DFT results

bare Ru(0001) versus methylated amorphous SiO2 (a model of SiOCH), with 2.8 Si-CH3 and 1.4 OH per nm², initial uptake of bis(ethylcyclopentadienyl)ruthenium after the inhibitor N,N-dimethylaniline (100 Pa; a full layer wherever it stays), precursor at 10 Pa
functional: transition-state theory on r2SCAN+rVV10 (no better than guessing on published processes)
remark: this method missed its lab check on sticking probabilities; first steps on ideal surfaces, not a film's selectivity; one patch of a glass that a learned potential made; the limits are for a further step that takes 1 s or no time; the slab may have a lower form; this approach missed its lab check on selectivity; uptake on Ru(0001) is rough; uptake on SiOCH may be too high
lower limit of log_10[R_uptake(Ru(0001))/R_uptake(SiOCH)] at 150 °C: 7.6
upper limit of log10(R_Ru(0001)/R_SiOCH) for uptake at 150 °C: 11.5